First-principles data

At the Stillinger-Weber (force field) level, Hg7S5Te2 (No. 160) shows a min. optical phonon freq. at Γ (imag. as negative) of 19.61 cm⁻¹.
According to PBEsol, PtMn2W (No. 123) has a density of states within about 0.2 eV of the Fermi energy of 0.779 states/eV per atom, an average Fermi velocity of 3.804 10⁵ m/s, a spin polarisation of the electronic states near the Fermi level of -33.31 %, a modulus of rigidity (Hill average) of 156.3 GPa, an E_VRH of 396.9 GPa and a C11 of 416.4 GPa.
At the LDA level, Y2O (No. 70) shows a density of states within about 0.4 eV of the Fermi energy of 0.702 states/eV per atom.
At the PBEsol level, KAsF4 (No. 5) shows an effective mass of electrons of 1.89 mₑ.
At the PBEsol level, Li3SbO4 (No. 218) shows a formation energy of -1.72 eV atom⁻¹.
According to revTPSS, CoNiTa4 (No. 97) (+1.5% strain along [001], no Poisson relaxation) has a density of states within about 0.2 eV of the Fermi energy of 0.960 states/eV per atom.
At the r2SCAN+rVV10 level, BaZnO2 (P3121) (-3% uniaxial strain along [1-100], other dimensions held) shows a calculated minimum vertical band gap of 2.855 eV.
At the MACE-MPA-0 (machine-learned potential) level, MgLiKO2 (No. 12) (remark: without LO-TO splitting) shows a top zone-centre optical mode of 567 cm⁻¹.